α-molybdenum(IV) telluride, magnesium substitutional on molybdenum; r2SCAN+rVV10 (remark: this charge state isn't settled); magnesium Bader net charge at a total defect charge of 0 1.62 e; magnesium Bader net charge at a total defect charge of -1 1.63 e
adsorbate-free MgO(100), top Mg atom (originally bonded to 5 O) carrying 2 Cl and 1 N2H4 (the surface has 2 H on its O atoms), surface unit cell of 1.41 nm²; r2SCAN+rVV10 (remark: a state may be metastable); Bader charge on Mg 1.72 e; total ligand charge by Bader partitioning -1.83 e; outward relaxation of the Mg atom 1.99 Å; shortest bond length between the Mg atom and the surface 1.96 Å; number of bonds anchoring the magnesium atom to the surface that remain 1